Computed values

According to r²SCAN, Hf2RuPdSb2 (I-42d) has a u_rms,∥c(Hf, 298 K) of 0.063 Å, an rms displacement of Hf perpendicular to c at 298 K of 0.064 Å, a u_rms,∥c(Ru, 298 K) of 0.061 Å, an rms displacement of Ru perpendicular to c at 298 K of 0.062 Å, a u_rms,∥c(Pd, 298 K) of 0.069 Å and an rms displacement of Pd perpendicular to c at 298 K of 0.068 Å.